DFT results

BaBr2 (space group #164)
functional: GGA-PBE
heat of formation: -2.19 eV/atom
experiment: BaBr2 (Pnma): formation enthalpy -180.4 kcal/mol (298 K)